## intermetallic NbCo$_{2}$ (Fd$\bar{3}$m), ruthenium substitutional on niobium ($\mathrm{Ru_{Nb}}$), 1 out of 8
HSE06 hybrid DFT results
remark: doubtful: the cells may be in different spin or electronic states, so their differences needn't come from the stated change
DOS within ~0.4 eV of E$_{F}$: 0.464 states/eV per atom
net spin magnetization integrated over the cell: 35.17 μ_B

## lithium strontium niobium oxide Li$_{3}$SrNb$_{4}$O$_{12}$ (Im$\bar{3}$), neutral oxygen monovacancy ($\mathrm{V_{O}}$), 40 atoms per supercell
r2SCAN meta-GGA results
DOS within ~0.4 eV of E$_{F}$: 0.198 states/eV per atom

## niobium vanadium tungsten carbide Nb$_{2}$VWC$_{3}$ (R3m)
HSE06 hybrid DFT results
DOS within ~0.4 eV of E$_{F}$: 0.272 states/eV per atom

## intermetallic Ta$_{2}$Ni$_{3}$ (P4/nmm)
DFT (PBEsol) results
DOS within ~0.4 eV of E$_{F}$: 0.522 states/eV per atom